RuAl [R-3m] by DFT-LDA -> enthalpy of formation -0.33 eV atom⁻¹ [lab value: RuAl (Pm-3m): formation enthalpy = -120 kJ/mol]
LiBaScTeO6 [F-43m, #216] by DFT (r2SCAN) (remark: doubtful) -> enthalpy of formation -2.10 eV atom⁻¹
A-type yttria by DFT-LDA (remark: doubtful: it includes the strain energy of another functional's geometry) -> enthalpy of formation -3.94 eV atom⁻¹ [lab value: Y2O3 (cubic, Ia-3): formation enthalpy = -455.4 kcal/mol (298 K)]
MnSi2 [I4/mmm] by DFT-LDA -> enthalpy of formation -0.38 eV atom⁻¹
PZT 50/50 (Pb2ZrTiO6) [P4/mmm, #123], started as Cmmm by MACE-MPA-0 (machine-learned potential) -> enthalpy of formation -2.47 eV atom⁻¹
La2InAl2Sb [Imm2, #44] by PET-OMat-S (machine-learned potential) -> enthalpy of formation -0.55 eV atom⁻¹
InGaNSb [P3m1, #156] by PET-OMAD-S (machine-learned potential) -> enthalpy of formation 0.10 eV atom⁻¹
PtCoB2 [Pmn21, #31] by SevenNet-l3i5 (machine-learned potential) -> enthalpy of formation -0.25 eV atom⁻¹
ScGa2AlN4 [Pm, #6] by PET-OMAD-S (machine-learned potential) -> enthalpy of formation -1.07 eV atom⁻¹
Mg4ZrGeO8 [C2/m, #12] by DFT (PBEsol) -> enthalpy of formation -2.71 eV atom⁻¹
Al4AsPSe3 [P-6m2, #187] by PBE+D3(BJ) (remark: doubtful: it includes the strain energy of another functional's geometry) -> enthalpy of formation -0.23 eV atom⁻¹
ScPb2BiO6 [P4/mmm, #123] by MACE-MPA-0+D3(BJ) (machine-learned potential) -> enthalpy of formation -1.79 eV atom⁻¹
Ag8Cu7Al [P3m1, #156] by DFT (PBE) -> enthalpy of formation 0.07 eV atom⁻¹
ZnIn2SiO6 [I4/m, #87] by DFT (r2SCAN) (remark: doubtful: it includes the strain energy of another functional's geometry) -> enthalpy of formation -1.86 eV atom⁻¹
AuAgGa4 [Pmn21, #31] by revTPSS (remark: doubtful: it includes the strain energy of another functional's geometry) -> enthalpy of formation -0.07 eV atom⁻¹
CuZnO2 [Pmc21, #26] by DFT (PBE) -> enthalpy of formation -0.84 eV atom⁻¹
D019 Ti3Sn by DFT (PBEsol) -> enthalpy of formation -0.35 eV atom⁻¹
ScRe6Sn6 [P6/mmm, #191] by DFT (PBEsol) (remark: doubtful: it includes the strain energy of another functional's geometry) -> enthalpy of formation 0.24 eV atom⁻¹
SnSb7 [R3m, #160] by DFT-LDA -> enthalpy of formation 0.00 eV atom⁻¹
SrCuNiAs2 [I-4m2, #119] by DFT (PBE) (remark: doubtful: it includes the strain energy of another functional's geometry) -> enthalpy of formation -0.56 eV atom⁻¹
Ge3CO8 [C2, #5] by DFT (r2SCAN) (remark: doubtful: it includes the strain energy of another functional's geometry) -> enthalpy of formation -1.53 eV atom⁻¹
HgSnSTe [R3m, #160] by DFT (PBE) -> enthalpy of formation -0.14 eV atom⁻¹
NbW2Al6 [C222] by PET-MAD-S 1.6 (machine-learned potential) -> enthalpy of formation -0.10 eV atom⁻¹
Ge3Si5 [R3m, #160] by PET-MAD-S 1.6 (machine-learned potential) -> enthalpy of formation 0.00 eV atom⁻¹
yttrium cobaltite (YCoO3) [R-3c, #167] by DFT (PBEsol) -> enthalpy of formation -2.34 eV atom⁻¹
SnGe3Si2N8 [Pm, #6] by DFT (PBE) (remark: doubtful: it includes the strain energy of another functional's geometry) -> enthalpy of formation -0.21 eV atom⁻¹
WHfO4 [Cmmm, #65] by DFT (PBEsol) (remark: doubtful: it includes the strain energy of another functional's geometry) -> enthalpy of formation -2.56 eV atom⁻¹
MoFeSn [P63/mmc, #194] by SCAN (remark: doubtful: it includes the strain energy of another functional's geometry) -> enthalpy of formation 0.24 eV atom⁻¹
ZrTi4N5 [R-3m, #166] by DFT-LDA -> enthalpy of formation -2.16 eV atom⁻¹
barium indium niobate (Ba2InNbO6) [P4/mmm, #123] by DFT (PBEsol) -> enthalpy of formation -2.64 eV atom⁻¹
Cd4HgTe5 [R3m, #160] by r2SCAN+D4 (remark: doubtful: it includes the strain energy of another functional's geometry) -> enthalpy of formation -0.46 eV atom⁻¹
Sn3GePb2 [Imm2, #44] by DFT (PBE) -> enthalpy of formation 0.15 eV atom⁻¹